Computed values

When V_Si near the nitrided SiO2/4H-SiC interface on the polar faces (0.6 Å into the 4H-SiC from interface 1, the Si face, (0001), of 4H-SiC against nitrided SiO2, at a site bonded to 3 C + 1 N) is calculated with HISS (remark: one site in one model; the defect moves or rebonds away from this site; the same calculation in HSE06 missed its lab check), the trap energy ET − EV for the +2/+1 transition, with EV of 4H-SiC is 1.48 eV, the trap energy ET − EV for the +1/0 transition, with EV of 4H-SiC is 2.47 eV and the trap energy ET − EV for the 0/-2 transition, with EV of 4H-SiC is 2.31 eV.